At the RPBE level, Ag at the Σ7 (21-30)[0001] symmetric tilt grain boundary in hcp Ru (one solute atom per 0.61 nm²) (remark: the same calculation in r2SCAN missed its lab check) shows a segregation energy at the most stable site, relative to a substitutional site in bulk Ru (negative = favorable segregation) of -1.47 eV.

At the DFT (r2SCAN) level, interfacial Ti in the Ru(0001)/β-Si3N4(0001) coincidence-lattice supercell (substitutional on Ru (0.9 Å from the interface plane, one solute per 1.58 nm²), 25:3 commensurate cells, misorientation 30°, Si3N4 strains 2.6% and 2.6%) (remark: not checked against measurements; an idealized interface, with no sites tried inside the Si3N4) shows an energy of the segregated solute minus that of the solute on a substitutional site in bulk Ru of -1.06 eV.

At the DFT (PBEsol) level, Ta at the coincidence interface of Ru(0001) with Ti(0001) (one solute atom per 1.01 nm², matched at 16:13 surface cells, rotated by 13.9°, Ti strained by 2.2% and 2.2%) (remark: not checked against measurements; an idealized interface, with no sites tried inside the Ti) shows a segregation energy at the most stable site, relative to a substitutional site in bulk Ru (negative = favorable segregation) of -0.27 eV.

According to DFT (r2SCAN), P at the coincidence-site interface formed by Ru(0001) and WC-structure TaN(0001) with Ta termination (substituting at the most open Ru lattice site, areal density one solute per 1.01 nm², 16:13 cell matching, rotation angle 13.9°, TaN in-plane strains of 2.2% and 2.2%) (remark: not checked against measurements; an idealized interface, with no sites tried inside the TaN) has an energy of the segregated solute minus that of the solute on a substitutional site in bulk Ru of -0.69 eV.

At the DFT (r2SCAN) level, tantalum segregated at the Ru(0001)∥Si-terminated 3C-SiC(111) coincidence interface (A = 0.76 nm² per solute, coincidence lattice of 4:3 surface meshes, azimuthal rotation 30°, SiC strained by 1.4% and 1.4%) (remark: not checked against measurements; an idealized interface, with no sites tried inside the SiC) shows a segregation energy at the most stable site, relative to a substitutional site in bulk Ru (negative = favorable segregation) of -0.90 eV.

According to RPBE, silicon at the coincidence-lattice interface of ruthenium (0001) with the nitrogen-terminated (111) face of TiN (A = 1.01 nm² per solute, coincidence lattice of 16:13 surface meshes, azimuthal rotation 13.9°, TiN strained by 0.3% and 0.3%) (remark: not checked against measurements; an idealized interface, with no sites tried inside the TiN) has a segregation energy at the most stable site, relative to a substitutional site in bulk Ru (negative = favorable segregation) of -0.54 eV.

According to DFT (r2SCAN), W at the coincidence interface of Ru(0001) with bcc Ta(110) (substituting on the most compressed Ru site, one solute atom per 0.76 nm², matched at 6:5 surface cells, rotated by 19.5°, Ta strained by 0.2% and -1.8%) (remark: not checked against measurements; an idealized interface, with no sites tried inside the Ta) has an energy of the segregated solute minus that of the solute on a substitutional site in bulk Ru of 0.03 eV.